Simulation summary

At the PET-OMAD-S (machine-learned potential) level, La3MoW2N6 (C2/m) (remark: doubtful: the cell and its end members may not have kept one structure) shows an energy of mixing from LaMoN2 and LaWN2 in the P4/mmm structure of -2.379 meV/atom.